We ran a calculation of masses (PBEsol's bands fitted to HSE06's, with spin-orbit coupling) on tungsten sulfoselenide (WSeS) (space group P3̄m1) and found that its assured HSE06 electron DOS effective mass is 1.74 m_0.
When LiBeSb (space group P6₃mc) is calculated with a calculation of masses (PBEsol's bands fitted to HSE06's, with spin-orbit coupling), the assured HSE06 electron DOS effective mass is 1.38 m_0.
We ran HSE06 on CaGa₂N₂ (space group P6₃/mmc) and found that its assured HSE06 electron DOS effective mass is 0.21 m_0, its valence-band N_v*K* at the HSE06 level is 2.4, its density of states effective mass of holes calculated with the HSE06 hybrid functional is 0.72 m_0, its m_h* in the lightest direction (HSE06) is 0.16 m_0, its HSE06 hole effective mass along the heaviest direction is 1.61 m_0 and its minimum same-k energy spacing between the topmost valence band and the next near the valence band maximum in HSE06 is 1.12 eV.
When SrMg₂As₂ (space group P3̄m1) is calculated with a calculation of masses (PBEsol's bands fitted to HSE06's, without spin-orbit coupling), the assured HSE06 electron DOS effective mass is 1.33 m_0 and the limited electron density-of-states effective mass (HSE06) is 1.33 m_0.
We ran a calculation of masses (PBEsol's bands fitted to HSE06's, with spin-orbit coupling) on 2H-molybdenum sulfide selenide and found that its assured HSE06 electron DOS effective mass is 1.77 m_0.
We ran HSE06 on Ra₂ZnN₂ (space group I4/mmm) and found that its assured HSE06 electron DOS effective mass is 0.27 m_0, its valence-band N_v*K* at the HSE06 level is 3.3, its density of states effective mass of holes calculated with the HSE06 hybrid functional is 1.78 m_0, its m_h* in the lightest direction (HSE06) is 0.56 m_0, its HSE06 hole effective mass along the heaviest direction is 7.94 m_0 and its minimum same-k energy spacing between the topmost valence band and the next near the valence band maximum in HSE06 is 0.37 eV.
We ran a calculation of masses (PBEsol's bands fitted to HSE06's, with spin-orbit coupling) on AlHSe (space group P3m1) and found that its assured HSE06 electron DOS effective mass is 1.97 m_0.
We ran a calculation of masses (PBEsol's bands fitted to HSE06's, without spin-orbit coupling) on YHSe (space group P-6m2) and found that its assured HSE06 electron DOS effective mass is 0.28 m_0.
We ran a calculation of masses (PBEsol's bands fitted to HSE06's, without spin-orbit coupling) on SrCd₂P₂ (space group P3̄m1) and found that its assured HSE06 electron DOS effective mass is 0.13 m_0 and its limited electron density-of-states effective mass (HSE06) is 0.13 m_0.